First-principles data

the third transition state in the aqueous cleavage of the Si-O bond of Si(OH)3-OC2H5 (a cluster model of deposited SiO2) by HF (3 further explicit waters, etchant at 1 mol/L, associative path; at this point: Si-O breaks) was studied in B3LYP-D4/C-PCM, where its Si–O_LG distance (LG: leaving group) equals 2.228 Å and its imaginary frequency magnitude equals 117 cm⁻¹. the second intermediate in the aqueous cleavage of the Si-O bond of SiF2-O in the ring SiF2O(SiH2O)3 (a cluster model of SiO2) by H3PO4 (3 further explicit waters, etchant at 1 mol/L, associative path; at this point: adduct) was studied in B3LYP-D4/C-PCM, where its Si–O_LG distance (LG: leaving group) equals 1.903 Å. Within B3LYP-D4/C-PCM, the third transition state in the aqueous cleavage of the Si-O bond of SiF3-OHf(OH)3 (a cluster model of a silicate of Hf) by water (3 further explicit waters, in pure water, associative path; at this point: Si-O forms) is found to have a Si–O_LG distance (LG: leaving group) of 1.773 Å, an imaginary frequency magnitude of 77 cm⁻¹, a Si···O distance for the bond being formed of 3.039 Å and an attack angle relative to the bond to the leaving group of 81 °. Within B3LYP-D4/C-PCM, the first transition state in the aqueous cleavage of the Si-O bond of SiF3-OSi(OH)3 (a cluster model of SiO2) by OH⁻ (4 further explicit waters, etchant at 1 mol/L, associative path; at this point: Si-O forms) (remark: the vibrations don't confirm a saddle) is found to have a Si–O_LG distance (LG: leaving group) of 1.576 Å, an imaginary frequency magnitude of 19 cm⁻¹, a Si···O distance for the bond being formed of 2.784 Å and an attack angle relative to the bond to the leaving group of 81 °. Within B3LYP-D4/C-PCM, the second transition state in the aqueous cleavage of the Si-O bond of Si(OH)2-O in the ring Si(OH)2O(SiH2O)3 (a cluster model of SiO2) by H3PO4 with H3O⁺ (3 further explicit waters, etchant at 1 mol/L, its parts already together, associative path; at this point: H transfer) is found to have a Si–O_LG distance (LG: leaving group) of 1.645 Å and an imaginary frequency magnitude of 523 cm⁻¹. the first intermediate in the aqueous cleavage of the Si-O bond of Si(OSiH3)2(O⁻)-OSiH3 (a cluster model of SiO2 in an alkali) by HF with H3O⁺ (3 further explicit waters, etchant at 1 mol/L, its parts already together, associative path; at this point: adduct) was studied in B3LYP-D4/C-PCM, where its Si–O_LG distance (LG: leaving group) equals 1.764 Å, its length of the new Si-F bond equals 1.755 Å and its angle θ between the newly formed bond and the bond to the leaving group (LG) equals 179 °. Within B3LYP-D4/C-PCM, the intermediate in the aqueous cleavage of the Si-O bond of Si(CH3)(OH)2-OSiH3 (a cluster model of a low-k organosilicate) by F⁻ (4 further explicit waters, etchant at 1 mol/L, associative path; at this point: adduct) is found to have a Si–O_LG distance (LG: leaving group) of 1.809 Å, a length of the new Si-F bond of 1.765 Å and an angle θ between the newly formed bond and the bond to the leaving group (LG) of 172 °. the first intermediate in the aqueous cleavage of the Si-O bond of SiF3-OAl(OH)3⁻ (a cluster model of a silicate of Al) by HF with H3O⁺ (3 further explicit waters, etchant at 1 mol/L, its parts already together, associative path; at this point: adduct) was studied in B3LYP-D4/C-PCM, where its Si–O_LG distance (LG: leaving group) equals 1.594 Å.